DFT results

Au3In (Pm-3m) / r2SCAN / intrinsic resistivity at 300 K: 17.9 μΩ cm